Simulation summary

We ran r²SCAN on Ba5Zn2In in I4/mcm and found that its abs(CQ) for In is 55.1 MHz and its highest nuclear quadrupole resonance frequency of indium is 9.15 MHz.
We ran r2SCAN+rVV10 on Rb6Cl5 in C2/m, #12 and found that its theoretical band gap Eg is 0.66 eV.
We ran r²SCAN on 193Ir Mössbauer spectroscopy of IrBi2AgO8 in Cmmm, #65 and found that its nuclear quadrupole splitting of Ir is -2.12 mm/s, its iridium electric field gradient (Vzz) is -12.9 ×10²¹ V/m² and its asymmetry parameter of the electric field gradient at Ir is 0.64.
We ran r²SCAN on FeAlB in Pmma and found that its C12 is 108 GPa and its C22 is 244 GPa.
We ran r2SCAN+rVV10 with HSE06 band edges on monolayer BiOCl on Ti(0001) (remark: the sheet didn't stay whole; this method failed a lab check: a barrier's change between two contacts, against spectra) and found that its φBn is 2.321 eV.
When PdTiAs in P-62m, #189 is calculated with r2SCAN + SOC, the magnetocrystalline anisotropy constant is -0.040 MJ/m³ and the magnetocrystalline anisotropy energy is -0.012 meV per magnetic atom.
We ran r2SCAN+rVV10 on cubic GaAs(111)B covered by cubic AlP(111)A, lattice match 3 (remark: not checked against measurements) and found that its ΔEc (AlP relative to GaAs) is -0.18 eV.
When VFe4Ga3 in Fmmm is calculated with r2SCAN + SOC, the magnetocrystalline anisotropy constant is 0.0030 MJ/m³ and the magnetocrystalline anisotropy energy is 0.0005 meV per magnetic atom.
When interstitial Hg in MgHg2S3 in Imm2 (in the growth that favours it most) is calculated with r2SCAN+rVV10 with HSE06 band edges (remark: further charges may be stable), the formation energy (EF = Eg/2) is 0.61 eV.
We ran r²SCAN on AuPt2IrBa6 in R3, #146 and found that its iridium electric field gradient (Vzz) is -4.51 ×10²¹ V/m², its asymmetry parameter of the electric field gradient at Ir is 0.00, its abs(CQ) for Ir is 89.0 MHz, its highest nuclear quadrupole resonance frequency of iridium is 44.5 MHz, its gold electric field gradient (Vzz) is -8.05 ×10²¹ V/m² and its asymmetry parameter of the electric field gradient at Au is 0.00.
When FeMo2O10 in P-1, #2 is calculated with HSE, the theoretical smallest direct gap is 2.62 eV.
We ran r2SCAN + SOC on holes in C4H5LiO2 in C2/c and found that its absolute Seebeck coefficient S(T = 600 K) at doping level N = 1e+21 cm⁻³ is 116 μV/K.
We ran r2SCAN+rVV10 on URbS2 in R-3m, #166 and found that its formation enthalpy is -1.76 eV/atom.
When GaNiFeTi in F-43m, #216 is calculated with r2SCAN + SOC, the μ_orb of Fe (spins ∥ c) is 0.028 μ_B and the orbital moment of Fe for a-axis magnetisation is 0.030 μ_B.
We ran r²SCAN on 193Ir Mössbauer spectroscopy of Ga2IrOsNb2Li2 in P-4m2, #115 and found that its nuclear quadrupole splitting of Ir is -0.56 mm/s, its iridium electric field gradient (Vzz) is -3.61 ×10²¹ V/m² and its asymmetry parameter of the electric field gradient at Ir is 0.00.
When Zn4MgO5 in P3m1, #156 is calculated with r²SCAN, the e⁻ polaron eff. mass is 0.36 m0.
We ran r2SCAN + SOC on Fe2Mn2Cr2GeSi in P-4m2, #115 and found that its magnetocrystalline anisotropy constant is 0.50 MJ/m³, its magnetocrystalline anisotropy energy is 0.054 meV per magnetic atom, its magnetic anisotropy field HK is 2.1 T, its κ (magnetic hardness) is 1.31 and its upper limit of the energy product is 73 kJ/m³.
We ran r²SCAN on Sr2Mg3Au2 in C2/m and found that its abs(CQ) for Au is 205 MHz and its highest nuclear quadrupole resonance frequency of gold is 107 MHz.
We ran r²SCAN on 197Au Mössbauer spectroscopy of Au3Pd3Y2 in R32, #155 and found that its nuclear quadrupole splitting of Au is -2.73 mm/s, its gold electric field gradient (Vzz) is -25.3 ×10²¹ V/m² and its asymmetry parameter of the electric field gradient at Au is 0.34.
We ran r²SCAN on Pb3Zn3(TeO6)(PO4)2 in P321 and found that its √⟨u²⟩ per Cartesian component for Pb at 0 K is 0.037 Å, its √⟨u²⟩ per Cartesian component for Zn at 0 K is 0.043 Å, its √⟨u²⟩ per Cartesian component for P at 0 K is 0.043 Å, its √⟨u²⟩ per Cartesian component for Te at 0 K is 0.031 Å and its √⟨u²⟩ per Cartesian component for O at 0 K is 0.063 Å.
We ran r2SCAN+rVV10 on monoclinic Nb2O5(100) on top of rhombohedral Sb2TeSe2(0001) and found that its interface dipole (ID) is 0.38 eV.
When Cu2CdSiS4 (Pmn21) is measured, the band gap is 2.45 eV (orthorhombic). We ran G0W0 from r2SCAN, plus r2SCAN's shift by spin-orbit coupling on Cu2CdSiS4 in Pmn21 (on the r2SCAN structure) and found that its theoretical band gap Eg is 2.34 eV.
When FeMnB2 in Pmn21, #31 is calculated with r2SCAN + SOC, the orbital moment of Mn for a-axis magnetisation is 0.015 μ_B, the orbital moment of Fe for a-axis magnetisation is 0.034 μ_B, the Mn orbital magnetic moment (spin quantization axis along b) is 0.019 μ_B and the Fe orbital magnetic moment (spin quantization axis along b) is 0.040 μ_B.
We ran r²SCAN on 193Ir Mössbauer spectroscopy of AuIrMg4La2 in Amm2, #38 and found that its nuclear quadrupole splitting of Ir is 5.20 mm/s, its iridium electric field gradient (Vzz) is 30.7 ×10²¹ V/m² and its asymmetry parameter of the electric field gradient at Ir is 0.78.
When mobile electrons in TlPO3 in P21/c, #14 is calculated with HSE06 + SOC, the absolute Seebeck coefficient S(T = 300 K) at doping level N = 1e+21 cm⁻³ is -22 μV/K.
We ran r2SCAN + SOC on SnScAuTe3 in P21/m, #11 (remark: The undoped crystal's own electrons and holes change the coefficient by 10 μV/K or more up to 10¹⁹ per cm³ at 600 K and up to 10²⁰ at 900 K, and the second set's often at heavier doping and lower temperature too. Those values hang on the gap, and on giving electrons and holes the same relaxation time. r2SCAN usually makes a gap too narrow) and found that its Seebeck coefficient S of the undoped material at 900 K along the principal axis of lowest conductivity is 20 μV/K.
We ran r2SCAN+U on CoNiAg2F7 in Imma, #74 and found that its Bader partial charge averaged over Ag sites is 0.85 e, its Bader partial charge averaged over Ni sites is 1.52 e, its Bader partial charge averaged over Co sites is 1.95 e and its Bader partial charge averaged over F sites is -0.74 e.
We ran r2SCAN+rVV10 on NbSe3 in Cmcm, #63 and found that its luminous transmittance of a 10 nm thick film is 49 %.
We ran r2SCAN with HSE06 band edges on an Al_Hf center in Hf2Ba3O7 in I4/mmm, #139 (growth conditions most conducive to defect formation) (remark: further charges may be stable) and found that its defect formation energy ΔHD,q (q = 0, EF = EV) is 1.48 eV and its defect formation energy ΔHD,q (q = -1, EF = EV) is 2.62 eV.
When BiYTe3 in R3m, #160 is calculated with r2SCAN+rVV10 and r2SCAN, the e⁻ polaron eff. mass is 1.3 m0.
We ran r2SCAN+rVV10 on BaSr2Ga2 in Cmc21 and found that its density of states at the Fermi energy is 0.55 per eV per atom and its bare electronic specific heat coefficient γ is 6.50 mJ/(mol K²).
When a Sn_i center in cubic SnO2 in Pa-3, #205 (growth conditions most conducive to defect formation) is calculated with r2SCAN with HSE06 band edges, the defect formation energy ΔHD,q (q = +3, EF = EV) is -2.86 eV and the defect formation energy ΔHD,q (q = +2, EF = EV) is -0.87 eV.